{"compound": "RbMnFeS3", "space_group": "C2/m", "method": "r2SCAN", "total magnetic moment per atom [μB per atom]": 0.00}
{"compound": "CaF4HfLu2O4", "space_group": "I-4", "method": "r2SCAN", "total magnetic moment per atom [μB per atom]": 0.00}
{"compound": "Heusler Au2InTm", "space_group": "Fm-3m", "method": "PBE", "remark": "4f moments left out", "total magnetic moment per atom [μB per atom]": 0.00}
{"compound": "Ag2Ge2O7Zr", "space_group": "P-1", "method": "r2SCAN", "total magnetic moment per atom [μB per atom]": 0.00}
{"compound": "Ba2CuO6W", "space_group": "I4/m", "method": "PBE", "total magnetic moment per atom [μB per atom]": 0.09}
{"compound": "MoO3", "space_group": "P21/c", "method": "r2SCAN+rVV10", "total magnetic moment per atom [μB per atom]": 0.00}
{"compound": "Br2Pt", "space_group": "R-3m", "method": "HSE06+D3", "total magnetic moment per atom [μB per atom]": 0.00}
{"compound": "CsV2F7", "space_group": "Cmcm", "method": "r2SCAN+rVV10", "total magnetic moment per atom [μB per atom]": 0.00}
{"compound": "BaCuSb", "space_group": "P63/mmc", "method": "PBE", "total magnetic moment per atom [μB per atom]": 0.00}
{"compound": "Os2P6Ru4Th3", "space_group": "I4/mmm", "method": "r2SCAN", "total magnetic moment per atom [μB per atom]": 0.00}
{"compound": "GeLu2Ni2", "space_group": "Immm", "method": "r2SCAN", "total magnetic moment per atom [μB per atom]": 0.00}
{"compound": "Pb2Sn3Te5", "space_group": "R-3m", "method": "r2SCAN", "total magnetic moment per atom [μB per atom]": 0.00}
{"compound": "BaMnO2", "space_group": "P41212", "method": "r2SCAN", "total magnetic moment per atom [μB per atom]": 0.00}
{"compound": "BiCaRh", "space_group": "Pnma", "method": "r2SCAN", "total magnetic moment per atom [μB per atom]": 0.00}
{"compound": "PrRbTe4", "space_group": "P4/nbm", "method": "PBE", "remark": "4f moments left out", "total magnetic moment per atom [μB per atom]": 0.00}
{"compound": "BClN2Sr2", "space_group": "Pnma", "method": "r2SCAN", "total magnetic moment per atom [μB per atom]": 0.00}